DFT results

K₂CdGeTe₄ in I4̄, no. 82 by rev-vdW-DF2 => V/N 37.3 Å^3/atom
ordered Sc₀.₈₇₅In₀.₁₂₅N in Cmmm, no. 65 by r²SCAN => V/N 11.5 Å^3/atom